Ba1 Cd2 K2 S4 [C2/m, #12] was studied in PET-MAD-S 1.6 (machine-learned potential), where its incompressibility equals 23 GPa. Within TM, Ta1 Zn8 [I4/mmm, #139] is found to have an average DOS within approximately ±0.2 eV of the Fermi level of 0.289 states/eV per atom. Within DFT (r2SCAN), Au3 In4 Sn1 [P4mm, #99] is found to have an E_form of -0.1 eV per atom. Al1 Mg1 Pt2 [P4/mmm, #123] was studied in PET-OMAD-S (machine-learned potential), where its Hill-averaged shear modulus G_H equals 64.01 GPa, its VRH Young's modulus equals 167.8 GPa, its single-crystal elastic constant C11 equals 235.2 GPa, its single-crystal elastic constant C12 equals 94.87 GPa, its single-crystal elastic constant C13 equals 117.5 GPa and its single-crystal elastic constant C33 equals 201.1 GPa. Within hybrid DFT (HSE06), MgSnSeTe [P63mc] (on the lattice of CdSnSeTe) is found to have an average electron effective mass of 0.36 m0. Cd3 Mg1 S1 Se3 [P3m1, #156] was studied in r²SCAN+rVV10, where its volume per atom equals 27 Å³ per atom. Within DFT (r2SCAN), Bi1 Cs1 K1 La1 S4 [P2/m, #10] (remark: doubtful) is found to have an average electron effective mass of 0.47 m0. Within MACE-MPA-0 (machine-learned potential), Sn2HfO4 [P42/mbc] is found to have an E_form of -2.4 eV per atom. Within DFT (LDA), Cu2 Ge1 Mg1 S2 Te2 [C2, #5] is found to have a calculated bandgap of 0.4 eV. Within hybrid DFT (HSE06), Fe4 Pd3 Rh1 [P4/mmm, #123] is found to have a calculated bandgap of 0.0 eV. MoSiGe [P3212] (+0.75% biaxial strain in the (11-20) plane) was studied in DFT (r2SCAN) (remark: doubtful: the gap is so narrow that the bands may be crossed or inverted), where its calculated bandgap equals 0.1 eV. B2 Br5 Cl1 [Pm, #6] (under an applied pressure of 2 GPa) was studied in DSH, where its calculated E_g^dir equals 6.627 eV. Within OFR2, Al1 As1 In5 P7 [R3m, #160] is found to have an average DOS within approximately ±0.4 eV of the Fermi level of 0.139 states/eV per atom. Within DFT (r2SCAN), Se3 Ta2 [P2₁/m, #11] (-3% (001) biaxial strain) is found to have a volume per atom of 20 Å³ per atom. BaIr2BAs [I4mm] (+5.4% shear strain between [110] and [001]) was studied in hybrid DFT (HSE06), where its calculated bandgap equals 0.0 eV. As1 F6 Rb1 Tl2 [Fm3̄m, #225] was studied in MS-PBEl, where its volume per atom equals 21 Å³ per atom.